{"compound": "polar orthorhombic (Pca21) HfO2 with Y on 12.5% of the cation sites and compensating vacancies on 3.12% of the O sites", "system": "(111) film at 0% biaxial strain, one quasi-random Hf28Y4O62 cell, lowest unconstrained path found for polarization reversal in 32 formula units", "method": "r2SCAN+rVV10", "VTS per cation [Å^3]": 33.78, "computed energy band gap (at the transition state) [eV]": 4.52}